Ta on Al's site in InAl3As4 (space group P-43m) (an ordered alloy) was studied in DD-RSH-CAM, where its distance from the Ta atom to its nearest neighbour, As (charge -1) equals 2.55 Å and its displacement of the Ta atom from the lattice site (charge -1) equals 0.02 Å.